| crystal | symmetry | case | method | calculated smallest direct gap [eV] |
|---|---|---|---|---|
| FSSc | P4/nmm, tetragonal | in the YSF lattice | DFT-HSE06 | 1.927 |